DFT results

Within ωB97M(2)//PBE0-D3(BJ), the gas-phase reaction Mg(dmap)2 → Mg(dmap) + dmap (dmap: 1-dimethylamino-2-propoxo) (remark: not checked against measurements) is found to have a DH_298 (bond dissociation enthalpy) of 487.0 kJ mol⁻¹.